Calculated properties

| Compound | System | Theory | Remark | Lower limit of log10 of the uptake rate on Mo(110) over that on hydroxylated Si3N4 at 150 °C | Lower limit of log10 of the uptake rate on Mo(110) over that on hydroxylated Si3N4 at 250 °C | Lower limit of log10 of the uptake rate on Mo(110) over that on hydroxylated Si3N4 at 350 °C | Upper limit of the base-10 logarithm of the rate of uptake on Mo(110) relative to that on hydroxylated Si3N4 at 150 °C | Upper limit of the base-10 logarithm of the rate of uptake on Mo(110) relative to that on hydroxylated Si3N4 at 250 °C | Upper limit of the base-10 logarithm of the rate of uptake on Mo(110) relative to that on hydroxylated Si3N4 at 350 °C |
|---|---|---|---|---|---|---|---|---|---|
| bare Mo(110) against β-Si3N4(0001) with OH and NH densities of 6.0 and 6.0 nm⁻² | initial uptake of tricarbonyl(cycloheptatriene)molybdenum with no inhibitor, p_precursor = 10 Pa | transition-state theory on rev-vdW-DF2//r2SCAN+rVV10 (no better than guessing on published processes) | this method missed its lab check on sticking probabilities; first steps on ideal surfaces, not a film's selectivity; the limits are for a further step that takes 1 s or no time; the slab has a lower form; this approach missed its lab check on selectivity; uptake on Mo(110) may be too high; uptake on hydroxylated Si3N4 may be too high | 14.0 | 12.6 | 11.6 | 15.4 | 14.8 | 13.3 |